At the r²SCAN+rVV10 level, a free-standing (-111) film of 8 cation layers cut from monoclinic (P21/c) HfO2 (in-plane lattice relaxed, with areas as cut, bare) (remark: not checked against measurements) shows a mean cation Bader charge in cation layer 1 (counted from the surface, mean of both faces) of 2.62 e, a mean cation Bader charge in cation layer 2 (counted from the surface, mean of both faces) of 2.65 e, a mean cation Bader charge in cation layer 3 (counted from the surface, mean of both faces) of 2.65 e and a mean cation Bader charge in cation layer 4 (counted from the surface, mean of both faces) of 2.65 e.

According to LAK + Boltzmann transport, I4/mmm Pt2Si(112) with a flat, clean surface ((1×1) slab) (remark: the same calculation in r2SCAN missed its lab check on pure metals) has a diffuseness 1 - p of electron scattering (share of drift momentum lost, 0 if specular) of 0.777, an added resistivity times thickness per surface of a thick film (averaged over current directions) of 23.28 μΩ cm nm, an added resistivity times thickness per surface of a thick film (current along [11-1]) of 20.63 μΩ cm nm, an added resistivity times thickness per surface of a thick film (current along [1-10]) of 25.91 μΩ cm nm, a diffuseness 1 - p of electron scattering (share of drift momentum lost, 0 if specular) (before relaxation) of 0.794 and an added resistivity times thickness per surface of a thick film (if it were fully diffuse) of 29.96 μΩ cm nm.

According to harmonic transition-state theory on optB88-vdW//rev-vdW-DF2, W(C2H5)Cl4* → WCl4* + C2H5* on W(110) (remark: the same calculation in rev-vdW-DF2 missed its lab check on barriers; only an estimate, as no saddle converged) has a log10 of the forward rate constant in s⁻¹ (200 °C) of 8.6, a log10 of the forward rate constant in s⁻¹ (300 °C) of 9.3, a log10 of the forward rate constant in s⁻¹ (400 °C) of 9.8 and a log10 of the backward rate constant in s⁻¹ (300 °C, per site at unit coverages) of 4.4.

According to DFT-r2SCAN, amorphous InGaZnO4 of low density (4.75 g/cm³) (remark: a learned potential made the glass; not checked against measurements) has a mean electron effective mass of 0.307 m_e.

According to B3LYP-D4/C-PCM, the second intermediate in the aqueous cleavage of the Si-As bond of SiH2(OH)-AsH2 (a cluster model of arsenic-doped silicon) by F⁻ (3 further explicit waters, etchant at 1 mol/L, associative path; at this point: with the bond broken and a new group on the center) has a Si-As distance (bond to the leaving group) of 4.287 Å, a Si-F distance (new bond) of 1.638 Å and an angle between the new bond and the bond to the leaving group of 84 degrees.

At the B3LYP-D4/C-PCM with no outer waters level, aqueous-phase [Fe(NH3)3(OH)(H2O)]+ (trigonal bipyramidal, quintet) shows a O-H bond length of the most positive H of 0.970 Å, a zero-point energy of 389.7 kJ/mol and a coordination number of Fe of 5.

According to scalar-relativistic LDA, a pair of neutral S and Os atoms in vacuum (b = 0 trajectory on the lowest electronic state found, as a function of relative translational energy) (remark: not checked against measurements) has a distance of closest approach (at 300 eV) of 0.817 Å, a distance of closest approach (at 1000 eV) of 0.585 Å and a distance of closest approach (at 3000 eV) of 0.4133 Å.

At the DFT-r2SCAN level, a sodium atom occupying a calcium lattice site in CaF2 [Fm-3m] shows a Bader charge of the Na atom (defect charge -1) of 0.91 e.

According to B2GP-PLYP-D3(BJ)//ωB97X-D3(BJ), the gas-phase dissociation SiMe(OEt)2 → SiMe(OEt) + OEt (remark: not checked against measurements; a structure keeps a stray imaginary mode) has a bond dissociation energy at 0 K of 3.38 eV.

According to DFT-PBEsol, Zn-doped anatase TiO2 with 1 Zn substituting for Ti and 1 oxygen vacancy per 12 formula units (minimum-energy configuration among those examined, at zero applied stress) (remark: the same calculation in r2SCAN+rVV10 missed its lab check; these methods wrongly put other TiO2 phases below rutile) has an energy relative to the rutile phase of -46.2 meV per formula unit.

According to ωB97M-V//r²SCAN+rVV10, acetic acid adsorbed on bare rutile TiO2(110) (coverage 0.87 per nm², reacted: split into C2H3O2 (on Ti) and H (on O), 1 O-H bond opened) (remark: depends on the slab's thickness; other products may be lower) has a reactive adsorption energy from the gas (negative if exothermic) of -2.37 eV.

According to LAK on r²SCAN geometries, a Ga atom (bonded to 4 O; 3.06 Å from the defect) (the higher in coupling of 2 such) at interstitial H (charge +1; as a hydroxyl; nearest metals Ga at 2.4 Å, Ga at 2.4 Å, Zn at 2.4 Å, Ga at 2.7 Å and Zn at 2.8 Å) in amorphous multicomponent oxide with In, Ga and Zn cations in a mole ratio of 1:2:1 (remark: such values missed their lab check; a learned potential made the glass) has a quadrupole coupling C_Q of ⁷¹Ga of 23.0 MHz.

At the DFT-r2SCAN level, a gadolinium atom occupying a silicon lattice site in 4H-SiC (4H phase, silicon k position, net charge -1 on the defect) shows an on-site force constant of Gd (softest direction) of 21.4 eV/Å², an on-site force constant of Gd (intermediate direction) of 23.5 eV/Å² and an on-site force constant of Gd (stiffest direction) of 23.5 eV/Å².

At the DFT-r2SCAN level, the complex formed by a silicon atom occupying a zirconium lattice site and a missing oxygen atom in monoclinic ZrO2 (charge-state-specific ground-state geometry) (remark: not checked against measurements) shows a relaxation volume (charge +2, Fermi level at the valence band top) of -1.6 Å³, a relaxation volume (charge +2, Fermi level at the conduction band bottom) of -1.4 Å³, a slope of the formation energy with tensile biaxial strain in the (001) plane (charge +2, Fermi level at the valence band top) of 207 meV/% and a slope of the formation energy with tensile strain under uniaxial stress along [100] (charge +2, Fermi level at the valence band top) of 67 meV/%.

According to DFT-r2SCAN, interstitial Rh in alpha-Al2O3 [R-3c] (net spin 0 μB at charge +3 and 1 μB at charge +2, in a metastable form at charge +2) (remark: from an extrapolated curve; such barriers missed their lab check, and real ones can be far lower) has a classical capture barrier from the configuration-coordinate curves (electron capture at charge +3) of 1.42 eV.

At the ωB97M-V/C-PCM//B3LYP-D4 with no outer waters level, the ligand-exchange equilibrium [In(H2O)6]³⁺ + C8H4O4²⁻ ⇄ [In(C8H5O4)(OH)(H2O)4]⁺ + H2O in aqueous medium (ligand, in any protonation state: phthalate) (remark: the same calculation in ωB97M-V/SMD missed its lab check) shows a log10 of the binding constant at 25 °C of 32.8.